orthorhombic Ca₂ZnRhO₅ in Cmc2₁
functional: DFT-r2SCAN
states at the Fermi level: 0.16 per eV per atom